Calculated properties

Compound & Space group & System & Theory & Remark & Heat of formation [eV/atom] & observed \\
\hline
Pt4Ni2Si3 & Amm2 & - & AM05 & - & -0.7 & - \\
Fe3Co4 & I4mm & - & PBEsol & - & 0.0 & - \\
ordered Hf$_{0.5}$Ti$_{0.5}$Si & Pmc2$_1$ & - & MACE-MPA-0 (machine-learned potential) & - & -0.8 & - \\
ordered In$_{0.2}$Al$_{0.8}$P & R3m & - & PBEsol & - & -0.5 & - \\
TiAs & P6$_3$/mmc & - & r2SCAN & doubtful: it includes the strain energy of another functional's geometry & -1.1 & - \\
CoNi$_2$PdGe$_2$Si$_2$ & Pm & - & PBE & - & -0.4 & - \\
ZrC & R3m & - & PET-MAD-S 1.6 (machine-learned potential) & - & -0.7 & ZrC (NaCl type, Fm-3m): formation enthalpy = -44 kcal/mol, or -0.954 eV/atom (298 K) \\
Bi3YLu2O9 & P31m & - & PBE & - & -2.3 & - \\
ZrO2 & P42/nmc & - & PBEsol & doubtful: it includes the strain energy of another functional's geometry & -3.5 & ZrO2 (phase not stated): formation enthalpy = -1101.3 kJ/mol (298 K) \\
ordered SrZr$_{0.5}$Ti$_{0.5}$O$_3$ & I4/m & - & PBE & doubtful: it includes the strain energy of another functional's geometry & -3.2 & - \\
HfCl4 & P2/c & - & LDA & doubtful: it includes the strain energy of another functional's geometry & -2.0 & formation enthalpy = -991 kJ/mol \\
GeBiSbTe4 & #10 & freestanding sheet, 1 layer & SevenNet-0 (machine-learned potential) & doubtful: it includes the strain energy of another functional's geometry & -0.2 & - \\
Pt$_3$Te$_2$ & I4/mmm & - & rev-vdW-DF2 & doubtful: it includes the strain energy of another functional's geometry & 0.0 & - \\
Y3Sc2InN6 & Cm & - & PET-OMAD-S+D3(BJ) (machine-learned potential) & - & -1.7 & - \\
Bi$_2$TeSe$_2$ & C2/m & - & PBE+D4 & - & -0.3 & Bi2TeSe2 (R-3m): formation enthalpy = -128 kJ/mol \\
WCrGe2Si2 & Amm2 & - & r2SCAN & - & 0.0 & - \\